Simulation summary

r²SCAN ΔSCF run on monoclinic HfO2, defect pair of Zr at the Hf position and interstitial Cu, charge -1, atom: Cu with 4 O at 1.95 to 2.38 Å, 4 Hf at 2.54 to 2.81 Å and 1 Zr at 2.58 Å, part of the defect (remark: such values missed their lab check, which had only other elements) finished: Cu 2p core-level binding energy shift relative to substitutional Cu on the Hf site in charge state -3 = 2.42 eV, initial-state contribution to the Cu 2p core-level shift relative to substitutional Cu on the Hf site in charge state -3 = 3.13 eV, Cu 2p XPS shift due to final-state effects (referenced to copper substituting for hafnium in the -3 charge state) = -0.71 eV